With r²SCAN, we obtain for La2O5Sr2 (space group C2/m, No. 12) a G of 35 GPa and an E of 92 GPa.

With r²SCAN, we obtain for Cu5Ni3 (space group Cmmm, No. 65) a G of 65 GPa and an E of 174 GPa.

Calculations on Zr5CuSb3 (space group P63/mcm) with r²SCAN yield a G of 74 GPa and an E of 185 GPa.

With r2SCAN+U, we obtain for O8Pd3Zn2 (space group C2/m, No. 12) a G of 30 GPa and an E of 85 GPa.

Calculations on ScSi (space group Pnma, No. 62) with r²SCAN yield a G of 80 GPa and an E of 193 GPa.

Calculations on BiLuTe3 (space group R3m, No. 160) with r2SCAN+rVV10 yield a G of 20 GPa and an E of 50 GPa.

With r2SCAN+rVV10, we obtain for Ta5W4 (space group I4/mmm, No. 139) a G of 76 GPa and an E of 208 GPa.

With r2SCAN+U+rVV10, we obtain for CoLi4O6Sb (space group C2, No. 5) a G of 79 GPa and an E of 196 GPa.

With r²SCAN, we obtain for Y3U2O10 (space group C2/m) a G of 77 GPa and an E of 205 GPa.

With r²SCAN, we obtain for GeHf2Mn3 (space group P63/mmc, No. 194) a G of 92 GPa and an E of 210 GPa.

Calculations on Cu2Ni5Ta (space group I4/mmm, No. 139) with r²SCAN yield a G of 88 GPa and an E of 231 GPa.

Calculations on Sb8Te3 (space group R-3m, No. 166) with r2SCAN+D4 yield a G of 22 GPa and an E of 55 GPa.

Calculations on BClF4Pb (space group Pmn21, No. 31) with r2SCAN+rVV10 yield a G of 18 GPa and an E of 49 GPa.

With r2SCAN+rVV10, we obtain for NPbSc3 (space group Pm-3m, No. 221) (non-spin-polarized) a G of 78.8 GPa and an E of 192 GPa.

With r2SCAN+rVV10, we obtain for F8Mg3Na2 (space group C2/m, No. 12) a G of 26 GPa and an E of 67 GPa.

With r²SCAN, we obtain for AlGaO4Zn (space group Imma, No. 74) a G of 98 GPa and an E of 253 GPa.

With r²SCAN, we obtain for CsPbTl (space group Imma, No. 74) a G of 12 GPa and an E of 31 GPa.

With r²SCAN, we obtain for Sr3Al3Ge2SbO14 (space group P321) a G of 52 GPa and an E of 134 GPa.

Calculations on CSnTiV (space group P-3m1, No. 164) with r2SCAN+rVV10 yield a G of 96 GPa and an E of 237 GPa.

Calculations on Th2N2Se (space group P-3m1) with r²SCAN yield a G of 63 GPa and an E of 162 GPa.

Calculations on HgLa3O2 (space group C2/m, No. 12) with r²SCAN yield a G of 16 GPa and an E of 43 GPa.

With r²SCAN, we obtain for InPd5Te (space group P4/mmm, No. 123) a G of 38 GPa and an E of 104 GPa.

With r²SCAN, we obtain for C4GaTi3 (space group Pm-3m, No. 221) a G of 149 GPa and an E of 370 GPa.

Calculations on Ba2CaIrO6 (space group Fm-3m) with r²SCAN yield a G of 66 GPa and an E of 168 GPa.

With r²SCAN, we obtain for Cr4MgS8 (space group F-43m, No. 216) a G of 22 GPa and an E of 59 GPa.

With r²SCAN, we obtain for Nb3O9Sc (space group P21/m, No. 11) a G of 57 GPa and an E of 152 GPa.

With r²SCAN, we obtain for In2S3SeZn (space group P2/m, No. 10) a G of 17 GPa and an E of 45 GPa.

With r²SCAN, we obtain for AlGaS4Zn (space group I-4, No. 82) a G of 31 GPa and an E of 78 GPa.

With r²SCAN, we obtain for eta-Fe3NNb3 (space group Fd-3m, No. 227) a G of 117 GPa and an E of 297 GPa.

With r²SCAN, we obtain for C4TaZr3 (space group Pm-3m, No. 221) a G of 197 GPa and an E of 470 GPa.

With r²SCAN, we obtain for ordered Hf0.25Ti0.75B2 (space group P6/mmm, No. 191) a G of 261.6 GPa and an E of 587 GPa.

With r²SCAN, we obtain for NdO3Sc (space group P63cm, No. 185) a G of 69 GPa and an E of 179 GPa.